Crystal	Symmetry	System	Theory	Remark	Result
Nb<sub>6</sub>PtGa	I4/mmm, tetragonal	(100) surface, t<sub>film</sub> = 7.1 Å	HSE06	doubtful: it includes the strain energy of another functional's geometry	γ<sub>surf</sub> 2.2 J/m²
ordered Ta<sub>0.5</sub>Nb<sub>1.5</sub>C	Pmn2<sub>1</sub>, orthorhombic	-	PBEsol	-	mean atomic volume 14 Å^3/atom
cubic BaMoO<sub>3</sub>	-	-	OFR2	-	N(E) within ~0.4 eV of E<sub>F</sub> 0.403 states/eV per atom
In<sub>4</sub>Ga<sub>3</sub>Te<sub>6</sub>Se	P-1, triclinic	neutral tellurium-site vacancy (next to 2 Ga and 4 In), 28-atom supercell, elemental reference states	PBEsol	-	E<sub>form</sub> 1.1 eV
γ-tellurium dioxide	-	phosphorus substituting for oxygen (next to 1 Te), substituted fraction x = 1/16	PBEsol	-	total spin magnetic moment of the cell 1 μB; maximum spin magnetic moment on a single atom 0.469 μB
ordered CdSe<sub>0.8</sub>Te<sub>0.2</sub>	I-4, tetragonal	(100) surface, t<sub>film</sub> = 19.5 Å	r2SCAN+D3(BJ)	-	ionization energy 5.7 eV
HfTa<sub>5</sub>C<sub>6</sub>	C2/m, monoclinic	titanium substituting for tantalum (site 3 of 3), substituted fraction x = 1/15	PBEsol	-	N(E) within ~0.4 eV of E<sub>F</sub> 0.280 states/eV per atom
Cu<sub>2</sub>CdGeSe<sub>2</sub>Te<sub>2</sub>	P1, triclinic	-	HSE06	-	mean atomic volume 26 Å^3/atom
magnesium orthosilicate	Fd-3m, cubic	iridium substituting for magnesium, substituted fraction x = 1/8	r²SCAN	-	ΔE<sub>sub</sub> 7.6 eV
CdHgSTe	R3m	neutral Te vacancy (next to 3 Cd and 1 Hg), 32-atom cell, from the pure elements	LDA	doubtful: it includes the strain energy of another functional's geometry	E<sub>form</sub> 2.1 eV
AuInSb	P3m1, trigonal	-	PET-OMAD-S (machine-learned potential)	-	single-crystal elastic constant C44 25.31 GPa; VRH Poisson's ratio 0.436; speed of sound (longitudinal, polycrystalline) 2.644 km s⁻¹; transverse wave speed c<sub>T</sub> in a polycrystalline solid 0.892 km s⁻¹; elastic Debye temperature θ<sub>D</sub> 104.5 K
In<sub>4</sub>Al<sub>3</sub>P<sub>6</sub>As	R3m, rhombohedral	mercury substituting for indium (site 1 of 4), substituted fraction x = 1/12	r²SCAN	-	lattice parameter along the a axis 4.055 Å; c lattice constant 70.03 Å; avg. dopant–NN distance (4 neighbors) 2.551 Å; ΔV<sub>atom</sub>/V<sub>atom</sub> -0.231 %
Sr<sub>5</sub>Bi<sub>2</sub>O<sub>2</sub>	P4/mmm, tetragonal	sulfur substituting for oxygen, substituted fraction x = 1/8	HSE06	doubtful: it includes the strain energy of another functional's geometry	ΔE<sub>sub</sub> 1.6 eV
TiTaN	P3m1, trigonal	oxygen substituting for nitrogen, substituted fraction x = 1/9	r2SCAN+D3(BJ)-ATM	-	N(E) within ~0.4 eV of E<sub>F</sub> 0.332 states/eV per atom
Nb<sub>4</sub>VIr<sub>5</sub>	P4/mmm, tetragonal	(110) surface, t<sub>film</sub> = 6.0 Å	rev-vdW-DF2	-	work function 4.8 eV
Cu2SiSSe2	Cmc21	-	r²SCAN	-	formation energy from the elements -0.4 eV/atom
CsTlTe	P3m1	(11-20) surface, 7.5 Å film	HSE06	-	γ<sub>surf</sub> 0.1 J/m²
FeSb<sub>2</sub>O<sub>6</sub>	P4<sub>2</sub>/mnm, tetragonal	(100) surface, t<sub>film</sub> = 7.0 Å	PBEsol	-	net magnetic moment μ 0.5 μB per atom
TiW<sub>2</sub>Mn	F-43m, cubic	(110) surface, t<sub>film</sub> = 4.3 Å	HSE06	-	computed band gap E<sub>g</sub> 0.0 eV
Ra<sub>2</sub>AsI	R-3m, rhombohedral	(11-20) surface, t<sub>film</sub> = 7.4 Å	PBEsol	-	ionization energy 2.9 eV
Pt3Ni4Ge4	P3m1	Pd substituting for Pt (14-fold site), 1 in 9	r²SCAN	-	N(E) within ~0.4 eV of E<sub>F</sub> 0.436 states/eV per atom
Ba3FeRuZnO9	P3m1	-	r²SCAN	not the ground state	mass density 6.720 g/cm3; average nearest-neighbor distance 2.095 Å; lattice parameter along the a axis 5.653 Å; c lattice constant 6.949 Å; average bond length from Ru to its 6 closest atoms 1.963 Å; average bond length from Fe to its 6 closest atoms 1.936 Å
UPtIn	P-62m, hexagonal	-	r²SCAN	-	N(E) within ~0.2 eV of E<sub>F</sub> 1.141 states/eV per atom; spin polarisation of the electronic states near the Fermi level 62.05 %; maximum spin magnetic moment on a single atom 2.374 μB
Na3TeF	R-3m	Sb substituting for Te, 1 in 7	PBEsol	-	ΔE<sub>sub</sub> 2.5 eV